{"formula": "amorphous In-Zn oxide (In:Zn = 5:1)", "case": "O atom (bonded to 4 In; 3.31 Å from the defect) at an O vacancy holding two H (charge +2; as one H on metal and a hydroxyl; the missing O was bonded to 3 In; nearest metals In at 2.0 Å, In at 2.1 Å, In at 2.3 Å, Zn at 3.4 Å and In at 3.6 Å)", "xc": "LAK on r2SCAN geometries", "remark": "such values missed their lab check; a learned potential made the glass", "¹⁷O C_Q [MHz]": 2.89}
{"formula": "amorphous In-Ga-O with In:Ga = 1:2", "case": "O atom (bonded to 1 In and 2 Ga; 2.69 Å from the defect) (the higher in coupling of 2 such) at an O vacancy holding one H (charge +1; as H on metal; the missing O was bonded to 3 Ga; nearest metals Ga at 1.9 Å, Ga at 2.3 Å, Ga at 2.7 Å, Ga at 2.9 Å and Ga at 2.9 Å)", "xc": "DFT-r2SCAN", "remark": "such values missed their lab check; a learned potential made the glass", "¹⁷O C_Q [MHz]": 4.31, "asymmetry parameter η of the electric field gradient tensor": 0.34}
{"formula": "amorphous In-Ga-O with In:Ga = 3:1", "case": "O atom (bonded to 2 In and 1 Ga at 1.86 to 2.20 Å), defect-free, quenched sample 7", "xc": "DFT-r2SCAN", "remark": "such values missed their lab check; a learned potential made the glass", "¹⁷O C_Q [MHz]": 5.47, "asymmetry parameter η of the electric field gradient tensor": 0.39}
{"formula": "amorphous multicomponent oxide with In, Ga and Zn cations in a mole ratio of 3:2:1", "case": "O atom (bonded to 3 Ga; 3.52 Å from the defect) at an O vacancy holding two H (charge +2; as one H on metal and a hydroxyl; the missing O was bonded to 1 In, 1 Ga and 1 Zn; nearest metals Zn at 1.9 Å, Ga at 1.9 Å, In at 2.3 Å, Ga at 3.3 Å and In at 3.7 Å)", "xc": "LAK on r2SCAN geometries", "remark": "such values missed their lab check; a learned potential made the glass", "¹⁷O C_Q [MHz]": 5.57}
{"formula": "In2O3 in the amorphous state", "case": "O atom (bonded to 4 In; 2.50 Å from the defect) at interstitial H (charge -1; as H on metal; nearest metals In at 1.8 Å, In at 2.0 Å, In at 3.1 Å, In at 3.2 Å and In at 3.2 Å)", "xc": "HSE06 on r2SCAN geometries", "remark": "such values missed their lab check; a learned potential made the glass; usually not the lowest form at this charge", "¹⁷O C_Q [MHz]": 2.02}
{"formula": "amorphous Ga-Zn oxide (Ga:Zn = 2:1)", "case": "O atom (bonded to 2 Ga and 1 Zn; 2.50 Å from the defect) at an O vacancy holding one H (charge +1; as H on metal; the missing O was bonded to 3 Ga; nearest metals Ga at 1.6 Å, Ga at 2.2 Å, Ga at 2.7 Å, Zn at 3.2 Å and Ga at 3.5 Å)", "xc": "HSE06 on r2SCAN geometries", "remark": "such values missed their lab check; a learned potential made the glass; the sign means little, as η is near 1", "¹⁷O C_Q [MHz]": -4.61}
{"formula": "amorphous In-Zn-O with In:Zn = 1:3", "case": "O atom (bonded to 1 In and 3 Zn at 2.00 to 2.06 Å), defect-free, quenched sample 7", "xc": "DFT-r2SCAN", "remark": "such values missed their lab check; a learned potential made the glass", "¹⁷O C_Q [MHz]": 2.59, "asymmetry parameter η of the electric field gradient tensor": 0.54}
{"formula": "amorphous In-Ga-O with In:Ga = 2:1", "case": "O atom (bonded to 2 In and 1 Ga at 1.92 to 2.14 Å), defect-free, quenched sample 3", "xc": "HSE06 on r2SCAN geometries", "remark": "such values missed their lab check; a learned potential made the glass", "¹⁷O C_Q [MHz]": 3.76}
{"formula": "amorphous multicomponent oxide with In, Ga and Zn cations in a mole ratio of 1:4:1", "case": "O atom (bonded to 1 In and 2 Ga; 2.80 Å from the defect) at an O vacancy holding two H (charge 0; as two H on metals; the missing O was bonded to 1 In, 1 Ga and 1 Zn; nearest metals Ga at 1.7 Å, Zn at 2.1 Å, In at 2.3 Å, Ga at 3.3 Å and Ga at 3.7 Å)", "xc": "LAK on r2SCAN geometries", "remark": "such values missed their lab check; a learned potential made the glass", "¹⁷O C_Q [MHz]": 4.62}
{"formula": "amorphous In-Ga-Zn oxide (In:Ga:Zn = 2:1:3)", "case": "O atom (bonded to 2 In, 1 Ga and 1 Zn at 1.95 to 2.49 Å), defect-free, quenched sample 3", "xc": "DFT-r2SCAN", "remark": "such values missed their lab check; a learned potential made the glass; the sign means little, as η is near 1", "¹⁷O C_Q [MHz]": 2.95, "asymmetry parameter η of the electric field gradient tensor": 0.93}
{"formula": "Ga2O3 in the amorphous state", "case": "O atom (bonded to 3 Ga; 3.25 Å from the defect) at interstitial H (charge +1; as a hydroxyl; nearest metals Ga at 2.3 Å, Ga at 2.4 Å, Ga at 2.4 Å, Ga at 2.5 Å and Ga at 2.9 Å)", "xc": "HSE06 on r2SCAN geometries", "remark": "such values missed their lab check; a learned potential made the glass", "¹⁷O C_Q [MHz]": 4.90}
{"formula": "amorphous In-Zn oxide (In:Zn = 1:1)", "case": "O atom (bonded to 2 In and 2 Zn; 2.75 Å from the defect) at an O vacancy (charge +2; the missing O was bonded to 2 In and 2 Zn; nearest metals In at 2.2 Å, Zn at 2.3 Å, Zn at 2.5 Å, In at 2.7 Å and Zn at 2.9 Å)", "xc": "LAK on r2SCAN geometries", "remark": "such values missed their lab check; a learned potential made the glass; includes a lasting rearrangement of the glass", "¹⁷O C_Q [MHz]": 3.20}